Computed values

Formula, Symmetry, System, Functional, E_vac − E_CBM [eV]
orthorhombic Pb2CaTe3 (010), "Immm, No. 71", 9.6 Å film, HSE12, 3.17